Computed values

MgO<sub>2</sub>Zn [P-4m2] (uniaxially strained by +2% along [001], zero transverse strain) was studied in rigid-ion Morse (force field), where its strain energy per atom equals 2.231 meV/atom and its axial stress under uniaxial loading (tensile positive) equals 2.989 GPa. In<sub>2</sub>N<sub>5</sub>Sc<sub>2</sub>Y [R-3m] (-0.75% equibiaxial strain in (0001)) was studied in PET-OMAD-S+D3(BJ) (machine-learned potential), where its strain energy per atom equals 1.777 meV/atom and its average in-plane stress (σ<sub>xx</sub> + σ<sub>yy</sub>)/2 (tensile > 0) equals -3.183 GPa.